Computed values

- Ga4Se3S [Cm], sheet, 1 layer: LDA cleaving energy 0.15 J/m^2